Computed values

We ran LDA on c-BN (+1.2% uniaxial strain along [110]) and found that its me* is 0.39 m_0.
We ran LDA on trigonal AlBNP in P3m1, #156 (+1% uniaxial strain along [11-20], other dimensions held) and found that its me* is 0.43 m_0.
We ran LDA on rock-salt CaS in Fm-3m (-0.75% biaxial strain in the (001) plane) (remark: doubtful) and found that its me* is 0.38 m_0.
We ran PBEsol on wurtzite ZnO in P63mc (at 8 GPa) and found that its me* is 0.15 m_0. Experiment gives ZnO (P63mc) at ambient pressure an electron mass of 0.27 m_e (mean value).
When 3C-SiC (+2% uniaxial strain along [110], other dimensions held) is calculated with LDA, the me* is 0.29 m_0. In experiments on unstrained SiC (zincblende, F-43m), the electron mass is 0.31 m_e.
When antifluorite Rb2Se in Fm-3m (at 0.5 GPa) is calculated with r2SCAN, the me* is 0.33 m_0.
We ran PBE on HfSiC2 in P3m1 (+3% uniaxial strain along [1-100]) and found that its me* is 0.34 m_0.
When tetragonal ScAl2N3 in I-4m2, #119 is calculated with r2SCAN, the me* is 0.49 m_0.
We ran AM05 on antifluorite Na2Te and found that its me* is 0.22 m_0.
We ran GLLB-SC on trigonal K2PdC2 in P-3m1, #164 (+1.5% uniaxial strain along [0001], other dimensions held) and found that its me* is 0.49 m_0.
We ran LAK on alpha-B6O and found that its me* is 0.32 m_0.
When MgAl2O4 spinel (-3% biaxial strain in the (001) plane) is calculated with TPSS, the me* is 0.37 m_0.
When 2H-AgGaO2 in P63/mmc is calculated with PBEsol, the me* is 0.33 m_0.
When cubic BAs in F-43m (-2.4% biaxial strain in the (111) plane) is calculated with PBE+D2, the me* is 0.31 m_0.
We ran PBE on B1 NaF and found that its me* is 0.56 m_0.
When c-BP (-2.4% biaxial strain in the (001) plane) is calculated with r2SCAN, the me* is 0.31 m_0. Experimentally, unstrained BP (zincblende, F-43m) has an electron mass of 0.67 m_e (300 K).